| Compound | System | Functional | Remark | Result |
|---|---|---|---|---|
| gas-phase oxidative addition Ru(acac)2(CO) + CH3CH2I → Ru(C2H5)(acac)2I(CO) | acac: acetylacetonate | ωB97M-V//ωB97X-D3(BJ) | this method missed its lab check on transition metals' reaction enthalpies; the path may end in a higher isomer of the product | molar reaction enthalpy Δ_rH at T = 298 K 27.0 kJ/mol; ΔG of reaction at 100 °C and 1 bar 98.5 kJ/mol; ΔG of reaction at 200 °C and 1 bar 117.9 kJ/mol; ΔG of reaction at 300 °C and 1 bar 137.2 kJ/mol; ΔG of reaction at 400 °C and 1 bar 156.4 kJ/mol |
| vapor-phase conversion of TaI5 to Ta(CH3N(CH3)NH)I4 by protonolysis with (CH3)2NNH2 (byproduct HI) | - | r²SCAN-D4//ωB97X-D3(BJ) | the same calculation in ωB97M-V missed its lab check on transition metals' reaction enthalpies | molar reaction enthalpy Δ_rH at T = 298 K -33.4 kJ/mol |
| Ru(CH2CHCHCH2)(CO)2 + CH4 → RuH(CH2CHCHCH2)(CH3)(CO)2 (gas phase, oxidative addition) | - | r²SCAN-D4//ωB97X-D3(BJ) | the same calculation in ωB97M-V missed its lab check on transition metals' reaction enthalpies; a species has a lower, rearranged form; the path may end in a higher isomer of the product | molar reaction enthalpy Δ_rH at T = 298 K 33.0 kJ/mol |
| the gas-phase protolysis RhCl(PF3)2 + CH3CH(CH3)OH → Rh(CH3CH(CH3)O)(PF3)2 + HCl | - | PBE0-D3(BJ)//ωB97X-D3(BJ) | the same calculation in ωB97M-V missed its lab check on transition metals' reaction enthalpies | molar reaction enthalpy Δ_rH at T = 298 K 77.9 kJ/mol |
| gas-phase reaction Hf(CH3O)(MeCp)2(CH3) + SiH(NH2)3 → HfH(CH3O)(MeCp)(CH3) + Si(NH2)3(cyclo[C(CH3)CHCHCHCH]) | second reactant: a molecular model of a hydride on nitride; surface modeled: silicon nitride | PBE0-D3(BJ)//ωB97X-D3(BJ) | not checked against measurements | molar reaction enthalpy Δ_rH at T = 298 K 157.4 kJ/mol |
| homogeneous gas reaction GeH4 + SiHCl → GeH3SiH2Cl (bond insertion) | - | CCSD(T)//ωB97X-D3(BJ) | - | molar reaction enthalpy Δ_rH at T = 298 K -197.1 kJ/mol |
| vapor-phase ligand metathesis of RuHCl3 with AlH3 giving RuH2Cl2 and AlH2Cl | - | PBE0-D3(BJ)//ωB97X-D3(BJ) | not checked against measurements; a ground state's spin is unsure | molar reaction enthalpy Δ_rH at T = 298 K -161.3 kJ/mol |
| vapor-phase ligand metathesis of SiBr4 with GeH4 giving SiHBr3 and GeH3Br | - | r²SCAN-D4//ωB97X-D3(BJ) | not checked against measurements | molar reaction enthalpy Δ_rH at T = 298 K 7.4 kJ/mol |
| gas-phase silylation Pt(acac)2 + SiH2Cl2 → Pt(SiHCl2)(acac) + Hacac | Hacac: acetylacetone (enol), acac: acetylacetonate | r²SCAN-D4//ωB97X-D3(BJ) | not checked against measurements; an atom bridges the metal and another atom in the product | molar reaction enthalpy Δ_rH at T = 298 K 47.6 kJ/mol |
| addition MoO2Cl2(g) + H2S(g) → MoO(OH)(SH)Cl2(g) | - | CCSD(T)//ωB97X-D3(BJ) | not checked against measurements | molar reaction enthalpy Δ_rH at T = 298 K 32.3 kJ/mol |
| gas-phase ligand exchange Ti(N(CH3)2)3Cp + AlCl3 → Ti(N(CH3)2)2CpCl + Al(N(CH3)2)Cl2 | - | r²SCAN-D4//ωB97X-D3(BJ) | not checked against measurements | molar reaction enthalpy Δ_rH at T = 298 K -54.3 kJ/mol |
| gas-phase protolysis Pt(CH3O)(MeCp)(CH3)2 + CH3OH → Pt(CH3O)2(MeCp)(CH3) + CH4 | - | PW6B95-D3(BJ)//ωB97X-D3(BJ) | the same calculation in ωB97M-V missed its lab check on transition metals' reaction enthalpies | molar reaction enthalpy Δ_rH at T = 298 K 19.6 kJ/mol |
| the gas-phase ligand exchange ScCp2Cl + AlCl3 → ScCpCl2 + AlCpCl2 | - | r²SCAN-D4//ωB97X-D3(BJ) | not checked against measurements | molar reaction enthalpy Δ_rH at T = 298 K 49.1 kJ/mol |
| protolytic elimination of HCl from SiCl3NH2 + NH3 to form SiCl2(NH2)2 in the gas phase | - | PW6B95-D3(BJ)//ωB97X-D3(BJ) | - | molar reaction enthalpy Δ_rH at T = 298 K 16.4 kJ/mol |
| gas-phase reaction Hf(MeCp)2(CH3)2 + cyclo[NHSiH2NHSiH2] → Hf(NHSiH2NHSiH2CH3)(MeCp)2(CH3) | second reactant: a molecular model of a silazane ring of two Si; surface modeled: silicon nitride | PBE0-D3(BJ)//ωB97X-D3(BJ) | not checked against measurements; a structure keeps a stray imaginary mode | molar reaction enthalpy Δ_rH at T = 298 K -157.6 kJ/mol |
| RhCl(PF3) + GeH4 → RhH(GeH3)Cl(PF3) (gas phase, oxidative addition) | - | r²SCAN-D4//ωB97X-D3(BJ) | the same calculation in ωB97M-V missed its lab check on transition metals' reaction enthalpies | molar reaction enthalpy Δ_rH at T = 298 K -206.5 kJ/mol |
| gas-phase ligand exchange Hf(N(CH3)2)4 + Al(CH3)2Cl → Hf(N(CH3)2)3Cl + Al(N(CH3)2)(CH3)2 | - | PBE0-D3(BJ)//ωB97X-D3(BJ) | not checked against measurements | molar reaction enthalpy Δ_rH at T = 298 K -41.3 kJ/mol |
| protolytic elimination of HBr from WBr5 + CH3SH to form W(CH3S)Br4 in the gas phase | - | PW6B95-D3(BJ)//ωB97X-D3(BJ) | the same calculation in ωB97M-V missed its lab check on transition metals' reaction enthalpies; strong spin-orbit coupling is left out | molar reaction enthalpy Δ_rH at T = 298 K -25.2 kJ/mol |
| vapor-phase ligand metathesis of YCl3 with SiH(CH3)3 giving YHCl2 and SiCl(CH3)3 | - | CCSD(T)//ωB97X-D3(BJ) | not checked against measurements | molar reaction enthalpy Δ_rH at T = 298 K 121.6 kJ/mol |
| vapor-phase ligand metathesis of CoCl2 with Al(C2H5)3 giving Co(C2H5)Cl and Al(C2H5)2Cl | - | r²SCAN-D4//ωB97X-D3(BJ) | not checked against measurements | molar reaction enthalpy Δ_rH at T = 298 K -13.2 kJ/mol |
| Si(CH3)3(N(CH3)2) + HBr → SiBr(CH3)2(N(CH3)2) + CH4 (gas phase) | - | ωB97M-V//ωB97X-D3(BJ) | - | molar reaction enthalpy Δ_rH at T = 298 K -119.6 kJ/mol; ΔG of reaction at 100 °C and 1 bar -115.5 kJ/mol; ΔG of reaction at 200 °C and 1 bar -114.1 kJ/mol; ΔG of reaction at 300 °C and 1 bar -112.4 kJ/mol; ΔG of reaction at 400 °C and 1 bar -110.6 kJ/mol |
| the gas-phase insertion PtCl2(CO)2 + SiHCl → Pt(SiHCl2)Cl(CO)2 | - | ωB97M-V//ωB97X-D3(BJ) | this method missed its lab check on transition metals' reaction enthalpies | molar reaction enthalpy Δ_rH at T = 298 K -312.8 kJ/mol; ΔG of reaction at 100 °C and 1 bar -252.0 kJ/mol; ΔG of reaction at 200 °C and 1 bar -234.9 kJ/mol; ΔG of reaction at 300 °C and 1 bar -217.8 kJ/mol; ΔG of reaction at 400 °C and 1 bar -200.8 kJ/mol |
| vapor-phase ligand metathesis of HfI4 with BCl3 giving HfClI3 and BCl2I | - | PBE0-D3(BJ)//ωB97X-D3(BJ) | not checked against measurements | molar reaction enthalpy Δ_rH at T = 298 K 13.6 kJ/mol |
| homogeneous gas reaction SiBr4 + SiF2 → SiBr3SiBrF2 (bond insertion) | - | CCSD(T)//ωB97X-D3(BJ) | - | molar reaction enthalpy Δ_rH at T = 298 K -139.0 kJ/mol |